Q: What does DFT (r2SCAN) give for RhNb4 (R-3m, No. 166)?
A: The permittivity at 633 nm (ε1) is -15 and the permittivity at 633 nm (ε2) is 34.

Task: estimate the DFT (r2SCAN) result for Mo2W (Cmcm, No. 63).
Answer: permittivity at 633 nm (ε1) 3.7 and permittivity at 633 nm (ε2) 30

Q: What does DFT (r2SCAN) give for Ag5Zn6Al (C2/m)?
A: The permittivity at 633 nm (ε1) is -21 and the permittivity at 633 nm (ε2) is 20.

Task: estimate the DFT (r2SCAN) result for Cu4LaP3 (P4/mmm, No. 123).
Answer: permittivity at 633 nm (ε1) -2.9 and permittivity at 633 nm (ε2) 8.5

Q: What does DFT (r2SCAN) give for InAu3Cu (Pmmn, No. 59)?
A: The permittivity at 633 nm (ε1) is -13 and the permittivity at 633 nm (ε2) is 8.4.

Q: What does DFT (r2SCAN) give for RuNiY3 (Pmmn, No. 59)?
A: The permittivity at 633 nm (ε1) is -1.4 and the permittivity at 633 nm (ε2) is 21.

Task: estimate the r2SCAN+rVV10 result for ZnNiCaSr (R3m, No. 160).
Answer: permittivity at 633 nm (ε1) -7.7 and permittivity at 633 nm (ε2) 11

Task: estimate the DFT (r2SCAN) result for ZnAg3 (P63/mmc, No. 194).
Answer: permittivity at 633 nm (ε1) -22 and permittivity at 633 nm (ε2) 4.7

Task: estimate the r2SCAN+rVV10 result for AuBa2Sb2 (C2/m, No. 12).
Answer: permittivity at 633 nm (ε1) 9.1 and permittivity at 633 nm (ε2) 16

Q: What does DFT (r2SCAN) give for SnCuPt6 (P4/mmm, No. 123)?
A: The permittivity at 633 nm (ε1) is -7.8 and the permittivity at 633 nm (ε2) is 35.

Task: estimate the DFT (r2SCAN) result for GaMn2B2 (Cmmm, No. 65).
Answer: permittivity at 633 nm (ε1) 4.8 and permittivity at 633 nm (ε2) 14

Task: estimate the r2SCAN+rVV10 result for CaBi (C2/m).
Answer: permittivity at 633 nm (ε1) 14 and permittivity at 633 nm (ε2) 15

Task: estimate the r2SCAN+U result for Mn2La2SrO7 (I4/mmm, No. 139).
Answer: permittivity at 633 nm (ε1) 1.7 and permittivity at 633 nm (ε2) 2.6

Q: What does DFT (r2SCAN) give for AgPtIr (P4/nmm, No. 129)?
A: The permittivity at 633 nm (ε1) is -25 and the permittivity at 633 nm (ε2) is 31.

Q: What does DFT (r2SCAN) give for La8Zn2Si (C2/m)?
A: The permittivity at 633 nm (ε1) is -9.9 and the permittivity at 633 nm (ε2) is 24.

Q: What does DFT (r2SCAN) give for Al3Ag5 (P-1, No. 2)?
A: The permittivity at 633 nm (ε1) is -17 and the permittivity at 633 nm (ε2) is 23.

Q: What does DFT (r2SCAN) give for LaPO (Cmcm, No. 63)?
A: The permittivity at 633 nm (ε1) is 2.9 and the permittivity at 633 nm (ε2) is 0.76.

Task: estimate the DFT (r2SCAN) result for Cu2Pd6Mg (P42/mnm, No. 136).
Answer: permittivity at 633 nm (ε1) -10 and permittivity at 633 nm (ε2) 17

Task: estimate the DFT (r2SCAN) result for GaCo3 (Immm, No. 71).
Answer: permittivity at 633 nm (ε1) -6.6 and permittivity at 633 nm (ε2) 15

Q: What does DFT (r2SCAN) give for Rh6MoMg (P4/mmm, No. 123)?
A: The permittivity at 633 nm (ε1) is -9.3 and the permittivity at 633 nm (ε2) is 47.

Task: estimate the DFT (r2SCAN) result for Al20V2La (Fd-3m, No. 227).
Answer: permittivity at 633 nm (ε1) -14 and permittivity at 633 nm (ε2) 25

Task: estimate the DFT (r2SCAN) result for CaIrZnSn (Cmc21).
Answer: permittivity at 633 nm (ε1) -5.6 and permittivity at 633 nm (ε2) 11

Q: What does DFT (r2SCAN) give for AuAg4O4 (I4/m, No. 87)?
A: The permittivity at 633 nm (ε1) is 7.9 and the permittivity at 633 nm (ε2) is 4.3.

Task: estimate the DFT (r2SCAN) result for GaMn2C (R3m, No. 160).
Answer: permittivity at 633 nm (ε1) 7.2 and permittivity at 633 nm (ε2) 26